Calculated properties

Calculations on a surface N atom (bonded to Si, and to Mo of the adsorbate; accepting an H bond from N; level with the adsorbate-free surface's top heavy atom) beside the adsorbed product of the step N-MoF5* + NH3 → N-MoF4(NH2)* + HF (earlier: MoF6 binds at N-H and loses F as HF) on β-Si3N4(0001) slab terminated by 6.0 NH2 and 6.0 NH per square nanometer of surface (adsorbate coverage of 0.67 per nm²) with r2SCAN on r2SCAN+rVV10 geometries (remark: the product may have lower forms) yield a ground-state Bader charge of N of -1.45 e.